{"compound": "Al4AsN3", "space_group": "Cm", "method": "r2SCAN+D4", "density of states within about 0.2 eV of the Fermi level [states/eV per atom]": 0.025}
{"compound": "B7 In1 N8", "space_group": "P-6m2", "method": "PET-OMAD-S (machine-learned potential)", "remark": "doubtful: it includes the strain energy of another functional's geometry", "formation energy [eV per atom]": 0.1}